First-principles data

According to DFT (r2SCAN), AgHfS₄Tm (No. 74) (remark: 4f levels left out) has a calculated E_g^dir of 1.05 eV, a bandgap calculated with spin–orbit coupling (SOC) of 1.04 eV and a calculated min. direct gap (incl. SOC) of 1.04 eV. At the hybrid DFT (HSE06) level, Cl₆InNaPb (No. 163) shows a calculated E_g^dir of 4.26 eV, a bandgap calculated with spin–orbit coupling (SOC) of 3.79 eV and a calculated min. direct gap (incl. SOC) of 3.79 eV. At the hybrid DFT (HSE06) level, Mg₂MnO₈Ta₂ (No. 15) shows a calculated E_g^dir of 4.44 eV and a bandgap calculated with spin–orbit coupling (SOC) of 4.38 eV. According to hybrid DFT (HSE06), Na₆O₂₅Se₂W₆ (No. 5) has a calculated E_g^dir of 3.51 eV, a bandgap calculated with spin–orbit coupling (SOC) of 3.38 eV and a calculated min. direct gap (incl. SOC) of 3.39 eV. According to hybrid DFT (HSE06), CeCl₂NdO₂ (No. 99) (remark: 4f levels left out) has a calculated E_g^dir of 3.46 eV. According to r2SCAN+rVV10, BaBr₈PbSr₂ (No. 47) has a calculated E_g^dir of 4.12 eV and a bandgap calculated with spin–orbit coupling (SOC) of 3.16 eV. At the DFT (r2SCAN) level, AcBiOS₂ (No. 129) shows a calculated E_g^dir of 1.11 eV and a bandgap calculated with spin–orbit coupling (SOC) of 0.57 eV. At the hybrid DFT (HSE06) level, CuO₆RaSi₂ (No. 139) shows a calculated E_g^dir of 4.30 eV and a bandgap calculated with spin–orbit coupling (SOC) of 4.26 eV. At the hybrid DFT (HSE06) level, F₉K₃Ni₂Zn (No. 123) shows a calculated E_g^dir of 6.30 eV. According to hybrid DFT (HSE06), O₁₂Pu₃SrTl₂ (No. 12) has a calculated E_g^dir of 2.55 eV. According to r2SCAN+U, EuF₆LiNi (No. 163) has a calculated E_g^dir of 0.81 eV. At the hybrid DFT (HSE06) level, SrCaY4S8 (R3m) shows a calculated E_g^dir of 3.51 eV and a bandgap calculated with spin–orbit coupling (SOC) of 3.46 eV.